With RPBE, we obtain for Si substituting for Co in NiCo2S4 (I41/amd) (1 in 8) a near-Fermi-level density of states (DOS, window half-width ≈ 0.4 eV) of 0.575 states/eV per atom.
With LDA (VWN), we obtain for C_N (next to 3 Hf and 3 Zr) in monoclinic ordered Hf0.5Zr0.5N (C2/m) (25% C doping) a near-Fermi-level density of states (DOS, window half-width ≈ 0.4 eV) of 0.282 states/eV per atom.
With GGA-PBEsol, we obtain for cubic Cd4S3O (Pm-3m) (remark: doubtful) a near-Fermi-level density of states (DOS, window half-width ≈ 0.4 eV) of 0.066 states/eV per atom.
Calculations on orthorhombic Co3Cu2AgSn2 (Pmm2) with GGA-PBEsol yield a near-Fermi-level density of states (DOS, window half-width ≈ 0.4 eV) of 0.932 states/eV per atom, an electron spin polarization in an energy window around EF of -46.36 %, a largest atomic spin magnetic moment of 1.241 μB and an excess enthalpy over a mechanical mixture of Pmm2 Co3Cu3Sn2 and Pmm2 Co3Ag3Sn2 of 3.618 meV per atom.
Calculations on Sb_Nb (site 2 of 2) in orthorhombic TaNb2WO8 (Cmm2) (12.5% Sb doping) with GGA-PBEsol yield a near-Fermi-level density of states (DOS, window half-width ≈ 0.4 eV) of 0.364 states/eV per atom.
Calculations on bcc Ni with WC (remark: doubtful) yield a near-Fermi-level density of states (DOS, window half-width ≈ 0.4 eV) of 1.701 states/eV per atom and an electron spin polarization in an energy window around EF of -60.80 %.
With GGA-PBEsol, we obtain for Hf_V in orthorhombic VTiSi2 (Cmmm) (1/8 substitution) a near-Fermi-level density of states (DOS, window half-width ≈ 0.4 eV) of 0.708 states/eV per atom.
With GGA-PBEsol, we obtain for the (11-20) surface of NiAs-type CrSb (P63/mmc) (8.0 Å film) a near-Fermi-level density of states (DOS, window half-width ≈ 0.4 eV) of 0.634 states/eV per atom, an electron spin polarization in an energy window around EF of 41.42 % and a largest atomic spin magnetic moment of 3.368 μB.